YScInN3 (I4mm) was studied in DFT (PBEsol) (remark: doubtful), where its mean electron mass equals 0.28 electron masses. Within hybrid DFT (HSE06), the (110) surface of zinc-blende CdTe (F-43m) (11.7 Å film) is found to have an electron affinity of 3.80 eV. In experiments on CdTe (F-43m), the electron affinity is 4.5 eV (300 K). ordered Sn0.25Si0.25Ge0.5(110) surface (I-42d, no. 122) (slab thickness 6.3 Å, H-passivated) was studied in DFT (r2SCAN), where its distance between the film's outermost nuclei other than H equals 4.288 Å and its shortest distance between two atoms other than H equals 2.377 Å. Within DFT (PBEsol), Hf2ZrCN(11-20) surface (R3m, no. 160) (thickness t = 9.7 Å) is found to have a surface energy of 2.78 J/m².